Calculations on a (0001)-oriented α-quartz SiO2 surface (5.5-Å-thick slab) with DFT-PBE yield an ionization energy of 8.28 eV. As measured, SiO2 (amorphous) has an ionisation energy of 9.4 eV.

Calculations on a free-standing 2D crystal of PbHgTe2 [P3m1, #156] (N = 2 layers) with r2SCAN+D3(BJ) yield an E_vac − E_CBM of 5.17 eV.

Calculations on VWC [Pmn21, #31] with PET-OMAD-S (machine-learned potential) (remark: without LO-TO splitting) yield a highest Γ-point phonon frequency of 720 cm-1.

With HSE06@PBE, we obtain for the (11-20) surface of CuPt-ordered GaAlAs2 [R3m] (4.0 Å film) a computed bandgap energy of 2.39 eV.

With rev-vdW-DF2, we obtain for a neutral W vacancy (V_W) in ordered W0.5Mo0.5STe [P-6m2, #187] (24-atom supercell) (remark: doubtful: the moment doesn't fit the electron count, so bands are partly filled on this k-mesh) a total magnetization of the cell of 1.043 Bohr magnetons and a maximum spin magnetic moment on a single atom of 0.125 Bohr magnetons.

With PET-OMat-S (machine-learned potential), we obtain for TiNb5CrWC4 [Pm] a volume of 13.4 Å³ per atom.

With DFT-PBE, we obtain for a neutral Ag vacancy (V_Ag) (9-fold site) in Zr3Ag4Ge2 [P31m, #157] (27 atoms per supercell, pure elements as reference) a ΔEf of 0.08 eV.

Calculations on the (100) surface of InGaSb2 [Pmn21] (4.4 Å film) with HSE06+D3(BJ) yield an E_vac − E_CBM of 3.51 eV.

Calculations on a (110)-oriented ordered Hf0.5Ti0.5C surface [P4/mmm, #123] (4.5-Å-thick slab) with MACE-MPA-0 (machine-learned potential) yield a surface energy σ of 1.98 J m⁻².

With DFT (LDA), we obtain for InAlO3 [C2/m, #12] (remark: doubtful: it includes the strain energy of another functional's geometry) a ΔEf of -2.59 eV atom⁻¹.

Calculations on Li3InGa [R3m, #160] with DFT-PBE yield a computed bandgap energy of 0.00 eV.

With DFT-r2SCAN, we obtain for a (001)-oriented Ti4VN5 surface [Immm, #71] (22.2-Å-thick slab) an average nearest-neighbour interatomic distance of 2.071 Å, a film thickness t from the outermost nuclear positions of 20.71 Å and a minimum atomic pair distance r_min of 1.961 Å.